crystal	system	functional	remark	result
OH-terminated amorphous SiO2 (4.1 OH nm⁻²)	reaction [C7H17NO2Si]H* + Ru(EtCp)2 → [C7H17NO2Si]Ru(EtCp)* + EtCpH (Ru(EtCp)2 = bis(ethylcyclopentadienyl)ruthenium) at a full inhibitor layer of (3-aminopropyl)triethoxysilane (bound by APTES + H* → SiC7H18NO2* + C2H6O; 1.4 per nm²), A = 1.45 nm², P = 10 Pa	transition-state theory on HSE06-D3(BJ)//r2SCAN+rVV10	not checked against measurements; an unconfirmed saddle; one patch of a glass that a learned potential made; the separated products may be too high; the slab has a lower form; with estimated vibrations	log10 of the net rate per site in s⁻¹, ignoring competing reactions (150 °C) -27.1; log10 of the net rate per site in s⁻¹, ignoring competing reactions (250 °C) -22.5
bare amorphous HfO2	reaction [C6H5N]H* + Hf(NMe2)4 → [C6H5N]Hf(NMe2)3* + HNMe2 (Hf(NMe2)4 = tetrakis(dimethylamido)hafnium) at a full inhibitor layer of aniline (bound by aniline → C6H6N* + H*; 1.7 per nm²), less one molecule per cell,, 1.19 nm² cell, gas at 10 Pa	transition-state theory on HSE06-D3(BJ)//r2SCAN+rVV10	not checked against measurements; one patch of a glass that a learned potential made; the reference layer relaxed to a lower form; with estimated vibrations	log10 of the net rate per site in s⁻¹, ignoring competing reactions (150 °C) -3.3; log10 of the net rate per site in s⁻¹, ignoring competing reactions (250 °C) -0.1; log10 of the net rate per site in s⁻¹, ignoring competing reactions (350 °C) 2.0